DFT results

free-standing (001) slab of polar orthorhombic (Pca21) ZrO2 with 6 cation layers, c as the polar axis, (1×2) cell, adsorbates: 2 OH⁻ (positive face) and 2 H⁺ (negative face), defects per 53 Å² cell: 2 In_Zr and 1 V_O, dopant site: outermost cation layer at the positive polar face by r2SCAN+rVV10 (remark: not checked against measurements; includes a lasting rearrangement of the host) → mean effective coordination number of In 4.7, mean bond length of In 2.128 Å, mean Bader charge of In 1.92 e, shortest distance from In to In 3.65 Å, shortest distance from In to O vacancy 2.46 Å, mean change in the bond vectors far from the dopants 0.02 Å
RuSi (No. 221), beryllium diffusing by the vacancy mechanism, substituting for Ru, as a complex with a vacant Ru site by optB86b-vdW on r2SCAN geometries (remark: not checked against measurements) → solute-vacancy binding energy (positive if they attract) 0.11 eV
α-Al2O3 (No. 167), nitrogen incorporated on the oxygen sublattice paired with an oxygen vacancy, total magnetic moment 0 μB for q = +1 and 1 μB for q = 0 by HISS (remark: this method missed its lab check) → transition level above valence band (+1/0) 4.81 eV, transition level below conduction band (+1/0) 4.64 eV
AlH3(N(CH3)3) adsorbed on Ru(0001) precovered with 1.3 hfac per nm², 1.59 nm² cell, hfac: hexafluoroacetylacetonate by optB88-vdW//rev-vdW-DF2 (remark: the same calculation in rev-vdW-DF2 missed its lab check on clean surfaces; it may split as it lands) → adsorption energy (negative if bound) -4.53 eV